First-principles data

crystal & system & functional & remark & result \\
\hline
a free-standing (011) film of 3 cation layers cut from antipolar orthorhombic (Pbca) Hf0.5Zr0.5O2 & indexed on a 10.0 × 5.2 × 5.1 Å cell, Hf and Zr in alternate planes, bare & HSE06 on r2SCAN+rVV10 geometries & not checked against measurements; the film left that phase as it relaxed, and what it became depends on the search; the k-mesh can miss a band edge & ionisation energy (mean of both faces) 7.82 eV; average electron affinity (EA) of the top and bottom surfaces 2.55 eV \\
a free-standing (111) film of 5 cation layers cut from cubic (fluorite, Fm-3m) CeO2 & in-plane lattice relaxed, with areas as cut, bare & r2SCAN+rVV10 & not checked against measurements; the k-mesh can miss a band edge & ionisation energy (mean of both faces) 6.78 eV; average electron affinity (EA) of the top and bottom surfaces 4.56 eV; calculated bandgap energy (counting any surface states) 2.2 eV \\
free-standing (001) slab of monoclinic (P21/c) ZrO$_2$ with 6 cation layers & 2×1 cell, bare faces, 2 lutetium in place of zirconium and 1 oxygen vacancy per 54 Å² cell, dopants in the first cation layer from the surface & one-shot HSE06 on r2SCAN+rVV10 orbitals and geometries & not checked against measurements; the k-mesh can miss a band edge; 4f levels left out & ionization energy of the surface near the dopants 7.64 eV; ionization energy at the surface far from the dopants 8.52 eV; depth of the conduction band minimum below the vacuum level of the face near the dopants 2.48 eV; χ (surface far from the dopants) 3.36 eV; calculated bandgap energy (counting any surface states) 5.2 eV \\
a free-standing (100) film of 6 cation layers cut from polar orthorhombic (Pca21) HfO2 & polar axis c, 1×2 cell, bare, doped with 1 La for Hf and 1 F for O per 51 Å² cell, dopants in the middle layers & one-shot HSE06 on r2SCAN+rVV10 orbitals and geometries & not checked against measurements; the k-mesh can miss a band edge & ionization potential (IP) at the face with the higher vacuum level 8.45 eV; IP (surface with the lower vacuum level) 8.33 eV; E$_{vac}$ − E$_{CBM}$ at the surface with the higher vacuum level 2.94 eV; lower-vacuum-level-side electron affinity 2.82 eV; calculated bandgap energy (counting any surface states) 5.5 eV \\
isolated TiO$_2$(101) slab of 6 cation layers cleaved from bulk anatase (I41/amd) & p(2×1), clean surfaces, 1 Si on Ti sites per 39 Å², dopants in the top cation layer & one-shot HSE06 on r2SCAN+rVV10 orbitals and geometries & not checked against measurements; the k-mesh can miss a band edge & ionization energy of the surface near the dopants 8.59 eV; ionization energy at the surface far from the dopants 8.40 eV \\
freestanding GeO$_2$ thin film with (001) surfaces and 6 cation layers derived from the orthorhombic α-PbO$_2$-type structure (Pbcn) & indices based on a 4.3 × 5.3 × 4.8 Å unit cell, 2×1 supercell, coverage of 2 H$_2$O per 46 Å² on each side & r2SCAN+rVV10 & not checked against measurements; sensitive to the arrangement of H; the k-mesh can miss a band edge & ionisation energy (mean of both faces) 7.39 eV; average electron affinity (EA) of the top and bottom surfaces 4.78 eV; calculated bandgap energy (counting any surface states) 2.6 eV \\